Computed values

non-crystalline In-Zn oxide of metal composition In:Zn = 1:2, Zn atom (bonded to 3 O; to 4 O without the defect; 1.63 Å from the defect) at an O vacancy (charge 0; the missing O was bonded to 4 Zn; nearest metals Zn at 1.4 Å, Zn at 1.6 Å, Zn at 1.7 Å, Zn at 2.3 Å and Zn at 3.1 Å)
functional: HSE06 on r²SCAN geometries
remark: such values missed their lab check; a learned potential made the glass
⁶⁷Zn quadrupolar coupling constant C_Q: -15.7 MHz